Q: What does DFT-r2SCAN give for HPd in P63/mmc, no. 194?
A: The lowest Γ-point optical vibrational wavenumber is -466 1/cm and the highest zone-centre vibrational wavenumber excluding the longitudinal-optical (LO) shift is 809 1/cm.

Task: estimate the r2SCAN+rVV10 result for BrIPb in Pnma, no. 62.
Answer: lowest Γ-point optical vibrational wavenumber 19 1/cm, max. Gamma-point phonon frequency (incl. LO/TO splitting) 139 1/cm and smallest principal static dielectric constant 24.59

Task: estimate the r2SCAN+rVV10 result for Br3Cl2O4Y in P-1, no. 2.
Answer: lowest Γ-point optical vibrational wavenumber 12 1/cm and max. Gamma-point phonon frequency (incl. LO/TO splitting) 843 1/cm

Q: What does r2SCAN+rVV10 give for alpha-quartz BeF2 in P3121, no. 152?
A: The lowest Γ-point optical vibrational wavenumber is 102 1/cm and the max. Gamma-point phonon frequency (incl. LO/TO splitting) is 1005 1/cm.

Task: estimate the r2SCAN+rVV10 result for Au2C4N4Pb in I4/mmm, no. 139.
Answer: lowest Γ-point optical vibrational wavenumber 25 1/cm and max. Gamma-point phonon frequency (incl. LO/TO splitting) 2210 1/cm

Q: What does r2SCAN+rVV10 give for Cs3I9Sb2 in R3m, no. 160?
A: The lowest Γ-point optical vibrational wavenumber is 17 1/cm and the max. Gamma-point phonon frequency (incl. LO/TO splitting) is 172 1/cm.

Task: estimate the r2SCAN+rVV10 result for CsS2Sb in C2/c, no. 15.
Answer: lowest Γ-point optical vibrational wavenumber 20 1/cm and max. Gamma-point phonon frequency (incl. LO/TO splitting) 351 1/cm

Q: What does r2SCAN+rVV10 give for AsCuNa2 in Cmcm, no. 63?
A: The lowest Γ-point optical vibrational wavenumber is 99 1/cm, the max. Gamma-point phonon frequency (incl. LO/TO splitting) is 309 1/cm and the mean polar phonon frequency is 137 1/cm.

Task: estimate the r2SCAN+rVV10 result for CaP2Th in R-3m, no. 166.
Answer: lowest Γ-point optical vibrational wavenumber 126 1/cm and max. Gamma-point phonon frequency (incl. LO/TO splitting) 320 1/cm

Q: What does r2SCAN+rVV10 give for AgPbCl3 in R3c?
A: The lowest Γ-point optical vibrational wavenumber is 38 1/cm, the max. Gamma-point phonon frequency (incl. LO/TO splitting) is 224 1/cm and the mean polar phonon frequency is 90 1/cm.

Q: What does r2SCAN+rVV10 give for BO4Ta in I41/amd, no. 141?
A: The lowest Γ-point optical vibrational wavenumber is 155 1/cm and the max. Gamma-point phonon frequency (incl. LO/TO splitting) is 1171 1/cm.

Task: estimate the r2SCAN+D4 result for HfNI in R-3m.
Answer: lowest Γ-point optical vibrational wavenumber 63 1/cm and max. Gamma-point phonon frequency (incl. LO/TO splitting) 666 1/cm

Task: estimate the r2SCAN+rVV10 result for ordered Mg0.25Hg0.25Cd0.5Te in C2, no. 5.
Answer: lowest Γ-point optical vibrational wavenumber -21 1/cm and max. Gamma-point phonon frequency (incl. LO/TO splitting) 267 1/cm

Q: What does r2SCAN+rVV10 give for BiSI in P3m1?
A: The lowest Γ-point optical vibrational wavenumber is 64 1/cm, the max. Gamma-point phonon frequency (incl. LO/TO splitting) is 255 1/cm and the mean polar phonon frequency is 73 1/cm.

Q: What does r2SCAN+rVV10 give for Cs2S3Ti in Cmcm, no. 63?
A: The lowest Γ-point optical vibrational wavenumber is 43 1/cm and the max. Gamma-point phonon frequency (incl. LO/TO splitting) is 477 1/cm.

Q: What does r2SCAN+rVV10 give for AsBa2 in I4/mmm, no. 139?
A: The lowest Γ-point optical vibrational wavenumber is -28 1/cm and the highest zone-centre vibrational wavenumber excluding the longitudinal-optical (LO) shift is 143 1/cm.

Task: estimate the r2SCAN+rVV10 result for CsCdAuSe2 in Cmme.
Answer: lowest Γ-point optical vibrational wavenumber 38 1/cm and max. Gamma-point phonon frequency (incl. LO/TO splitting) 238 1/cm

Q: What does r2SCAN+rVV10 give for CuTe3ThTl in Cmcm, no. 63?
A: The lowest Γ-point optical vibrational wavenumber is 19 1/cm and the maximum phonon frequency ω_max is 177 1/cm.

Q: What does r2SCAN+rVV10 give for ordered TlI1.5Br0.5 in P4/nmm, no. 129?
A: The lowest Γ-point optical vibrational wavenumber is 4 1/cm and the max. Gamma-point phonon frequency (incl. LO/TO splitting) is 171 1/cm.

Q: What does r2SCAN+rVV10 give for B3F12K2Na in P212121, no. 19?
A: The lowest Γ-point optical vibrational wavenumber is 23 1/cm and the max. Gamma-point phonon frequency (incl. LO/TO splitting) is 1165 1/cm.

Task: estimate the r2SCAN+rVV10 result for I4InNa in Pmn21, no. 31.
Answer: lowest Γ-point optical vibrational wavenumber 16 1/cm and max. Gamma-point phonon frequency (incl. LO/TO splitting) 203 1/cm

Q: What does r2SCAN+rVV10 give for AtRb in Fm-3m, no. 225?
A: The lowest Γ-point optical vibrational wavenumber is 74 1/cm and the max. Gamma-point phonon frequency (incl. LO/TO splitting) is 93 1/cm.

Task: estimate the DFT-PBEsol result for CaFe2P2 in I4/mmm, no. 139.
Answer: lowest Γ-point optical vibrational wavenumber 204 1/cm, highest zone-centre vibrational wavenumber excluding the longitudinal-optical (LO) shift 427 1/cm and r.m.s. frequency √⟨ω²⟩ of the vibrational modes 295 1/cm

Q: What does r2SCAN+rVV10 give for F5GaMg in C2221, no. 20?
A: The lowest Γ-point optical vibrational wavenumber is 117 1/cm and the max. Gamma-point phonon frequency (incl. LO/TO splitting) is 672 1/cm.